Simulation summary

strontium copper oxide (SrCu2O2) [I4_1/amd, tetragonal] (+1.6% biaxial strain in the (001) plane) was studied in GGA-PBE, where its total (electronic + ionic) dielectric constant equals 20.
Within PET-OMat-S+D3(BJ) (machine-learned potential), ordered Sc0.6In0.4N [R-3m, rhombohedral] (-3.6% uniaxial strain along [0001]) is found to have a V/N of 12 Å³ per atom.
Within GGA-PBE, SnSiO4 [P21] (-1.5% uniaxial strain along [001]) (remark: doubtful) is found to have a harmonic mean of the directional hole effective masses of 4.568 m0.
NbTiMo2Te8 [Pmm2] was studied in r²SCAN (remark: doubtful: it includes the strain energy of another functional's geometry), where its ΔH_f equals -0.4 eV atom⁻¹.
barium calcium zirconium oxide (BaCaZr2O6) [Fm-3m, cubic] was studied in SevenNet-0 (machine-learned potential) (remark: without LO-TO splitting), where its highest-frequency Γ mode without LO–TO splitting equals 817 cm⁻¹.
magnesium cadmium zinc selenide (Mg2CdZnSe4) [Pm, monoclinic] was studied in r²SCAN+D3(BJ), where its conduction-band effective mass equals 0.18 m0.
Cl4F2Li3Sc [I4/mmm, tetragonal] was studied in GGA-PBE, where its V/N equals 26 Å³ per atom.
4H-carborundum (started as P63mc) was studied in GGA-PBEsol, where its ΔH_f equals -0.3 eV atom⁻¹. As measured, it has a formation enthalpy of -66.6 kJ/mol (4H).
zirconium molybdenum nitride (ZrMoN2) [R-3m, rhombohedral] was studied in GGA-PBE, where its average DOS within approximately ±0.2 eV of the Fermi level equals 0.545 states/eV per atom and its Fermi-surface average of v_F equals 4.754 10⁵ m/s.
HfMoCN [P3m1] (+4.5% shear strain between [11-20] and [0001]) was studied in GGA-PBE, where its average nearest-neighbor distance ⟨d_NN⟩ equals 2.169 angstrom, its shortest center-to-vertex distance in the N coordination polyhedron equals 2.172 angstrom and its maximum first-shell bond length around nitrogen equals 2.369 angstrom.
the Co-Ni-Al compound Co3NiAl4 [R3, rhombohedral] was studied in MEAM (force field), where its V/N equals 12 Å³ per atom.
A sheet of LiAlBr4 (on the lattice of LiAlCl4) was studied in GGA-PBEsol, where its theoretical direct gap E_g,dir equals 3.206 eV.